Simulation summary

Al2O3 layer on the (0001) surface of GaN, N atom (bonded to 3 Ga at 1.92 to 1.93 Å; 2.2 Å from the defect's centre; 6.1 Å into the GaN from the interface at the N face (000-1) of GaN) at a Ga vacancy (charge 0; spin moment 3 μB; 6.1 Å into the GaN from the interface at the Ga face (0001) of GaN) in a stack
functional: HSE06
remark: one small model of the interface; the glass has partly ordered
ground-state IAO charge of N: -0.61 e